| Compound | Space group | Case | Functional | Remark | Result |
|---|---|---|---|---|---|
| BaAg2BSe4 | I-42m | (100) surface, 10.2 Å film | HISS | - | density of states within about 0.2 eV of the Fermi energy 0.284 states/eV per atom |
| orthorhombic Bi4Ag3MgSr2 | C222, No. 21 | Na on the Sr site, on 1 of 6 sublattice sites | HSE06 hybrid DFT | - | density of states within about 0.4 eV of the Fermi energy 0.129 states/eV per atom |
| orthorhombic CoRhMo2 | Pmmm, No. 47 | - | r2SCAN meta-GGA | - | density of states within about 0.4 eV of the Fermi energy 0.681 states/eV per atom; Hill shear modulus 131.4 GPa; Young's modulus (Voigt–Reuss–Hill average) 341.2 GPa; Poisson's ratio (Voigt–Reuss–Hill average) 0.298; speed of sound (longitudinal, polycrystalline) 6.514 km/s; transverse elastic wave velocity in the polycrystal 3.493 km/s |
| tetragonal ordered Mg0.4Zn0.6S | I-4m2, No. 119 | (100) surface, thickness t = 3.9 Å | HISS | - | computed lowest direct bandgap 4.610 eV |
| Sr2Cu6As5 | I4/mmm | (101) surface, 4.1 Å film | r2SCAN meta-GGA | - | E_vac − E_F 3.7 eV |
| trigonal In2TaTi3C2 | P3m1, No. 156 | - | HSE06 hybrid DFT | doubtful: it includes the strain energy of another functional's geometry | ΔE_f -0.8 eV/atom |
| monoclinic Al3CuY2 | Cm, No. 8 | (010) surface, thickness t = 11.1 Å | HSE06 hybrid DFT | - | E_vac − E_F 3.8 eV |
| trigonal RhNaRb2Cl6 | P-3m1, No. 164 | (10-10) surface, thickness t = 6.0 Å | HSE06 hybrid DFT | - | specific surface energy 0.1 J/m2 |
| LuHCl | R-3m | sheet, 1 layer | r2SCAN+D3(BJ) | - | ΔE_f -1.6 eV/atom |
| tetragonal Pt2Fe | I4/mmm, No. 139 | (101) surface, thickness t = 13.2 Å | HSE06 hybrid DFT | - | computed VBM–CBM gap 0.0 eV |
| monoclinic AlB2P2As | C2, No. 5 | (100) surface, thickness t = 5.1 Å | r2SCAN meta-GGA | - | conduction band minimum below the vacuum level 4.9 eV |
| tetragonal CuPdBaSb2 | P4/nmm, No. 129 | (100) surface, thickness t = 7.0 Å | TM | - | E_vac − E_F 3.9 eV |
| monoclinic Sn2PbCs2Te4 | C2/m, No. 12 | neutral Sn-on-Te antisite defect (5-fold site), supercell of 27 atoms | r2SCAN meta-GGA | - | total spin moment per cell 2 μB; largest on-site spin moment 0.525 μB |
| La4PSe3 | I4/mmm | - | DFT-LDA | - | density of states within about 0.4 eV of the Fermi energy 0.441 states/eV per atom |
| rhombohedral Sn2SrAs2 | R-3m, No. 166 | (11-20) surface, thickness t = 4.2 Å | HISS+SOC | - | computed VBM–CBM gap 0.4 eV |
| rhombohedral Al7P5As2 | R3m, No. 160 | neutral Al interstitial, supercell of 56 atoms | DFT (PBEsol) | doubtful: the moment doesn't fit the electron count, so bands are partly filled on this k-mesh | total spin moment per cell 0.567 μB; largest on-site spin moment 0.022 μB |
| LiBH4 phase III | - | neutral Cu at an interstitial site, supercell of 48 atoms | r2SCAN meta-GGA | - | largest on-site spin moment 0.122 μB |
| monoclinic Nb2Ta2Ti | C2/m, No. 12 | (100) surface, thickness t = 20.0 Å | r2SCAN+SOC | - | E_vac − E_F 3.9 eV |
| orthorhombic Sc2SiSe | Cmcm, No. 63 | (001) surface, thickness t = 5.6 Å | DFT (PBEsol) | - | specific surface energy 1.4 J/m2 |
| Ca2Ag | I4/mcm | (100) surface, 14.8 Å film | HSEsol+SOC | - | computed VBM–CBM gap 0.0 eV |
| Ti3In2 | R-3m | (0001) surface, 9.8 Å film | DFT (PBEsol) | - | specific surface energy 1.9 J/m2 |
| rhombohedral Ni3Co3W2 | R32, No. 155 | (10-10) surface, thickness t = 9.7 Å | HISS | - | density of states within about 0.2 eV of the Fermi energy 0.341 states/eV per atom |
| Ru4Ir5Co3 | P3m1 | - | optB88-vdW | - | density of states within about 0.4 eV of the Fermi energy 1.116 states/eV per atom; DOS spin polarization near E_F -2.09 %; largest on-site spin moment 1.234 μB |
| hexagonal AlNiYb | P-62m, No. 189 | (10-10) surface, thickness t = 17.1 Å | HSEsol | doubtful: it includes the strain energy of another functional's geometry | specific surface energy 1.2 J/m2 |